BaAgAuZn (R3m) by DFT (r2SCAN) → main component V_zz of the EFG tensor at Ba -9.75 ×10²¹ V/m², η_Q(Ba) 0.00, magnitude of the Ba quadrupole coupling constant 55.7 MHz, highest Ba NQR frequency 27.8 MHz, main component V_zz of the EFG tensor at Ag 11.3 ×10²¹ V/m², η_Q(Ag) 0.00